Task: estimate the r2SCAN+rVV10 result for one O2 molecule on free-standing monolayer 1H-WS2 with two S vacancies, one in each face and as close as they can be (at the bottom of the physisorption potential well) (remark: the molecule can also react with the sheet).
Answer: perpendicular distance d of the centre of mass from the sheet's central plane 3.88 Å, lateral center-of-mass offset from the defect center 0.32 Å, acute angle between the molecule's axis and the sheet's normal 62 degrees, Bader net charge Q_mol on the molecule -0.04 e, minimum molecule–sheet distance d(O_mol–W_sheet) 3.86 Å and minimum molecule–sheet distance d(O_mol–S_sheet) 3.50 Å

Q: What does optB88-vdW//r2SCAN+rVV10 give for the reaction MoCl5 → MoCl5* (between the inhibitors) at a full inhibitor layer of butylphosphonic acid (bound by BuPO3H2 → PC4H10O3* + H*; 3.8 per nm²) on bare C54-phase TiSi2(001) (1.57 nm² supercell) (remark: not checked against measurements; the adsorbed precursor is ionized, so this holds only at about one per cell; the slab has a lower form; the top may be a constrained point on the way into the layer)?
A: The activation energy from the adsorbed state is 0.34 eV.

Q: What does one-shot HSE06 on r2SCAN+rVV10 orbitals and geometries give for a vacuum-separated Hf0.5Zr0.5O2 (111) slab containing 5 cation planes and constructed from the non-centrosymmetric orthorhombic structure (space group Pca2_1) (slab with 1 additional O per side in a 45 Å² cell forming surface peroxide, c as the polar axis, Hf planes alternating with Zr planes) (remark: not checked against measurements; the k-mesh can miss a band edge)?
A: The IP of the P+ surface is 5.95 eV, the ionization potential (IP) of the negative polar face is 7.84 eV, the P+ surface electron affinity is 2.47 eV, the electron affinity E_vac − EC on the side with negative bound polarization charge is 4.36 eV and the calculated band gap Eg (counting any surface states) is 3.48 eV.

Q: What does r2SCAN-D4//ωB97X-D3(BJ) give for the gas-phase dissociation VF4 → VF3 + F (remark: not checked against measurements; a structure keeps a stray imaginary mode)?
A: The dissociation energy at 0 K is 5.05 eV.

Q: What does ωB97M-V//ωB97X-D3(BJ) give for the RuO + H⁺ + 2e⁻ channel in the electron ionization of gas-phase Ru(O)H (remark: not checked against measurements)?
A: The thermochemical reaction threshold ΔE(0 K) is 16.24 eV.

Task: estimate the ωB97M-V//ωB97X-D3(BJ) result for gaseous CrO2Br2 (name: dibromodioxochromium) (remark: not checked against measurements; the double hybrid and the other functionals disagree).
Answer: vertical IE 10.93 eV

Q: What does ωB97M-V//r2SCAN+rVV10 give for the etch step (*Si)2(*SiH)SiH + HF(g) + HF(g) → (*Si)2(*SiH)SiF + HF(g) + H2(g) (HF replacing H, with a second HF as the proton's relay) on Si(100)-(2×1) passivated with one H per dimer atom (two per dimer) (1.18 nm² surface cell) (remark: r2SCAN+rVV10 missed its lab check on barriers)?
A: The activation barrier relative to the adsorbed state is 1.45 eV, the ΔETS (relative to the separated reactants) is 0.95 eV and the energy barrier of the back reaction from the adsorbed products is 2.32 eV.

Task: estimate the r2SCAN+rVV10 result for the band of the symmetric N-H stretch of NH2 bonded to two Ru (one mode per cell) at the reacting site after the step NH3 → NH2* + H* (NH3 dissociates at a bond to H) on clean Ru(0001) (cell area 1.0 nm²) (remark: not checked against measurements; the product may have lower forms).
Answer: IIR per cell (E ⊥ surface) 1.8 km/mol